Computed values

| compound | theory | remark | result |
|---|---|---|---|
| migration of Mg atoms through the bulk ruthenium lattice | PBEsol | the same calculation in r2SCAN missed its lab check | diffusion activation energy Q, including any defect formation 5.16 eV |
| Si diffusion along the Σ17 (530)[001] symmetric tilt grain boundary in bcc Mo | RPBE | the same calculation in r2SCAN missed its lab check | Q = E_f + E_m along [001] (E_f = 0 if no defect must form) 1.82 eV; Q = E_f + E_m along [3-50] (E_f = 0 if no defect must form) 2.43 eV; activation energy difference relative to bulk diffusion, along the easiest direction -1.97 eV; difference between grain-boundary and bulk activation energies plus segregation energy (lowest-barrier direction) -2.54 eV |
| H diffusion along the Σ5 (210)[001] symmetric tilt grain boundary in fcc Au | PBEsol | the same calculation in r2SCAN missed its lab check | Q = E_f + E_m along [001] (E_f = 0 if no defect must form) 0.15 eV; Q = E_f + E_m along [1-20] (E_f = 0 if no defect must form) 0.18 eV; activation energy difference relative to bulk diffusion, along the easiest direction 0.03 eV; difference between grain-boundary and bulk activation energies plus segregation energy (lowest-barrier direction) -0.35 eV |
| Sn diffusion along the Σ9 (221)[1-10] symmetric tilt grain boundary in fcc Rh | PBEsol | the same calculation in r2SCAN missed its lab check | Q = E_f + E_m along [1-10] (E_f = 0 if no defect must form) 2.18 eV; Q = E_f + E_m along [11-4] (E_f = 0 if no defect must form) 2.52 eV; activation energy difference relative to bulk diffusion, along the easiest direction -1.57 eV; difference between grain-boundary and bulk activation energies plus segregation energy (lowest-barrier direction) -1.86 eV |
| diffusion of Si within the plane of the Σ3 (112)/[1-10] symmetric tilt GB of FCC Al | r2SCAN | this method missed its lab check | Q = E_f + E_m along [1-10] (E_f = 0 if no defect must form) 0.86 eV; Q = E_f + E_m along [11-1] (E_f = 0 if no defect must form) 1.14 eV; activation energy difference relative to bulk diffusion, along the easiest direction -0.49 eV; difference between grain-boundary and bulk activation energies plus segregation energy (lowest-barrier direction) -0.70 eV |